Calculated properties

Crystal  Symmetry  System  Method  Result
cubic BAs  F-43m, no. 216  Pt interstitial (Pt(i))  DFT (r2SCAN)  distance from the Pt atom to its nearest neighbour, B (charge +2) 1.97 Å; distance from the Pt atom to its nearest neighbour, B (charge +1) 2.02 Å; distance from the Pt atom to its nearest neighbour, B (charge 0) 2.05 Å
4H-SiC  P6_3mc, no. 186  Cl-As pair (ClC–AsSi), 4H polytype, charge +1, spin 1/2, on the hexagonal site of C and the hexagonal site of Si, about Cs symmetry, nucleus: C with 4 Si at 1.88 to 1.89 Å, 4.4 Å from the atom with the most spin  r2SCAN on HSE06 geometries  net spin on the atom (in its Voronoi cell) 0.015 electrons